double perovskite Cs2AgInBr6 in Fm-3m by an optimally tuned hybrid (PBE-based, with a spin-orbit correction) → min. direct gap minus Eg (optimally tuned hybrid DFT) 0.00 eV
PbLuCuSe2S in Cmcm by an optimally tuned hybrid (PBE-based, with a spin-orbit correction) → min. direct gap minus Eg (optimally tuned hybrid DFT) 0.32 eV